r2SCAN meta-GGA run on Ni₄CoY (Cmmm, #65) finished: energy of formation = -0.2 eV per atom
r2SCAN meta-GGA run on Ba3O2(O2) (P63mc) finished: energy of formation = -2.4 eV per atom
r2SCAN meta-GGA run on Ru₂ScCa₂ (I4/mmm, #139) finished: energy of formation = -0.1 eV per atom
r2SCAN meta-GGA run on IrNi₄₀CuTe₃₂ (Pm, #6) finished: energy of formation = -0.2 eV per atom
r2SCAN meta-GGA run on CaSi₄O₉ (P2₁, #4) finished: energy of formation = -3.1 eV per atom
r²SCAN+rVV10 run on MoHgTe₂ (P6₃/mmc, #194) finished: energy of formation = -0.2 eV per atom
r2SCAN meta-GGA run on Cu₆CaO₈ (Fm-3m, #225) finished: energy of formation = -1.0 eV per atom
r2SCAN meta-GGA run on Ti20SnGeS36 (P3m1) finished: energy of formation = -1.5 eV per atom
r²SCAN+rVV10 run on Y₂SiS (R-3m, #166) finished: energy of formation = -1.6 eV per atom
r2SCAN meta-GGA run on ThMg₄N₄ (I4/m, #87) finished: energy of formation = -1.1 eV per atom
r2SCAN meta-GGA run on Ni₉Co₁₂Te₄ (P4mm, #99) finished: energy of formation = 0.0 eV per atom
r2SCAN meta-GGA run on ordered Ge₀.₆₈₇₅Si₀.₃₁₂₅O₂ (Cmmm, #65) finished: energy of formation = -2.1 eV per atom